Simulation summary

formula	symmetry	system	method	remark	result
Ru₃Al₂B₂(100) slab	Cmmm, No. 65	4.5 Å film	PET-MAD-S 1.6 (machine-learned potential)	-	surface energy per unit area 2.82 J/m^2
Sc3RhNi2	P4/mmm	-	r²SCAN+rVV10	-	cell volume per atom 15.8 A^3/atom
In₂MnTeO₈(010) slab	Cmmm, No. 65	10.4 Å film	DFT-HSE06	-	net spin moment 0.25 μB/atom
Ca₂MgCu₃Sn₄	C222, No. 21	Li_Cu (8-fold site), 1 in 9	DFT-PBEsol	-	density of states within about 0.4 eV of the Fermi energy 0.382 states/eV per atom
CdHgTe₂(001) slab	Pnma, No. 62	12.0 Å film	DFT-r2SCAN	-	electron affinity 3.76 eV
Fe₂CrCSn	P4/mmm, No. 123	neutral Cr_Sn, 30-atom cell, from the pure elements	DFT-PBEsol	doubtful	defect formation energy 0.21 eV
Ag₂BiO₃	Pc, No. 7	-	SevenNet-0 (machine-learned potential)	-	enthalpy of formation -0.61 eV per atom
MnFe₂Co₃Ni₄	Pmm2, No. 25	-	DFT-PBEsol	doubtful	cell volume per atom 10.5 A^3/atom
AgInBi(110) slab	F4̄3m, No. 216	9.6 Å film	PBEsol+D3(BJ)	-	work function φ 4.15 eV
CaRhZn	C2/m, No. 12	neutral Rh_Zn, 36-atom cell, from the pure elements	DFT-PBEsol	doubtful: it relaxed to a cell whose proportions differ from the given one's by over 8%	defect formation energy 0.05 eV
wolframite-type scandium tantalate(110) slab	-	3.7 Å film	DFT (LDA)	-	ionization potential 7.01 eV
B20 ruthenium monosilicide	-	Ti_Ru, 1 in 16	SCAN+rVV10	doubtful: it includes the strain energy of another functional's geometry	substitution energy 0.16 eV
Li₃CuCl₄	R3m, No. 160	-	HISS	-	electron band mass 0.48 m0
AuGaS₂	Ibam, No. 72	-	r²SCAN+D3(BJ)	-	bulk modulus B_0 33 GPa
Sn6Ge2Te5Se3	Immm	-	SG4	-	cell volume per atom 27.5 A^3/atom
BaSeAsPO₈	Cm, No. 8	-	sX-LDA	doubtful	hole eff. mass (directional harmonic avg.) 1.827 m0
InCu₃O₂	Pccm, No. 49	-	DFT-r2SCAN	-	density of states within about 0.4 eV of the Fermi energy 0.137 states/eV per atom
ScAgSe2	R3m	As substituting for Se (6-fold site), 1 in 14	DFT-HSE06	doubtful: the run may have ended in a false, metastable or unconverged electronic or spin state	substitution energy 2.15 eV
Pb2SeTe	I41/amd	neutral Se-on-Pb antisite, 32-atom cell, from the pure elements	r²SCAN+rVV10	-	defect formation energy 2.31 eV
MnAu₄Ag(101) slab	P4/mmm, No. 123	9.4 Å film	r²SCAN+rVV10	not the ground state; doubtful	density of states within about 0.2 eV of the Fermi energy 0.353 states/eV per atom; spin polarization P close to the Fermi level -0.66 %
Nb₄CoPt₃Ge₄	Pm, No. 6	-	SevenNet-l3i5 (machine-learned potential)	-	cell volume per atom 15.9 A^3/atom
Ti3TaMn2	-	(101) film, about 11 Å thick (on the ordered crystal's own axes), with Cr for the outermost Mn	DFT-PBEsol	-	net spin moment 0.19 μB/atom
Mg3Ir2Ag	P4/mmm	(110) surface, 9.0 Å film	r²SCAN+rVV10	-	density of states within about 0.2 eV of the Fermi energy 0.418 states/eV per atom
Al2MoO6	P42/mnm	-	DFT-PBEsol	-	bulk modulus B_0 224 GPa